Calculated properties

zinc-blende GaAs (space group F-43m), As on Ga's site next to interstitial H, charge 0, spin 1/2, about C3v symmetry, nucleus: As with 3 Ga at 2.45 to 2.46 Å and 1 As at 2.52 Å, with the most spin, mean of 3 alike
functional: DD-PBE0 on HSE06 geometries
remark: this charge is never the stable one; the isotropic part lacks core polarization
Fermi contact hyperfine constant of ⁷⁵As: 110 MHz
⁷⁵As anisotropic HFCC (A∥ − A_iso)/2: 57.8 MHz